* monoclinic Li3Cu6Al [#11]: GGA-PBEsol volume per atom 12.2 Å³ per atom
* triclinic Sr3CuZr4(AsO4)8 [#1], (111) facet: GGA-PBEsol γ_surf 0.42 J/m^2
* K3Ca2RuO6 [C2/m]: r²SCAN net magnetization 0.00 μB per atom
* cubic Y16Zn7PdS32 [#215]: r²SCANh (remark: the magnetic order is undecided) net magnetization 0.04 μB per atom